Calculated properties

At the r²SCAN+rVV10 level, La2SbO5 (space group No. 4) shows an atomic volume of 15.5 Å3/atom.
At the DFT (r2SCAN) level, half-Heusler HfIrBi shows a formation energy per atom of -0.71 eV/atom.
At the r²SCAN+rVV10 level, KTcAs (space group P4/nmm) shows a shear modulus G of 18 GPa and a modulus of elasticity in tension of 44 GPa.
According to DFT (r2SCAN), Ni2Pt3 (space group I4/mmm) has a maximum on-site magnetic moment of 1.02 μB, a magnetic polarization J of 0.51 T, an abs(P(E_F)) of 59 % and an energetic preference for ferromagnetism over the lowest-lying alternative ordering of 13 meV per magnetic atom.
According to DFT (r2SCAN), the (30-32) surface of YRhSb (space group P-62m) has a γ_surf of 1.03 J/m2.
According to DFT (r2SCAN), TiCrB2 (space group Pmc21) has a theoretical density of 5.44 g cm⁻³, a decomposition energy (negative if stable) of 124 meV atom⁻¹, an atomisation energy per atom of 5.85 eV/atom and an electronic DOS g(E_F) of 0.20 per eV per atom.
According to hybrid DFT (HSE06), Li6Mn2O5F3 (space group No. 9) has a calculated band-gap energy of 2.81 eV.
According to DFT (r2SCAN), Ba2Ge2Bi (space group No. 31) has a magnetic moment per atom of 0.00 μ_B/atom.